{"compound": "CuCrF6", "space_group": "R-3", "system": "element: Cu", "method": "r2SCAN+U+V", "mean U_LR (r2SCAN) [eV]": 5.95, "average metal–ligand intersite Hubbard V from linear response (r2SCAN) [eV]": 0.91}